Simulation summary

* O interstitial near the amorphous HfO₂/amorphous SiO₂ interface, depth of 4.0 Å in amorphous SiO₂ from interface 1, 2 O neighbor(s) in charge state +2, 3 Hf neighbor(s) in charge state -2: HISS (remark: one site in one model; the defect moves or rebonds away from this site; its depth differs with its charge; the same calculation in HSE06 missed its lab check) defect level (+1/0) above EV of a-HfO₂ 1.66 eV
* oxygen vacancy near the a-HfO₂/a-Al₂O₃ interface, 0.1 Å into the a-Al₂O₃ from interface 1: r²SCAN (remark: one site in one model; a metastable level in HSE06; a nearby site is lower; a lower state of another sort isn't counted; the same calculation in HSE06 missed its lab check) defect level (+1/0) above EV of a-HfO₂ 3.17 eV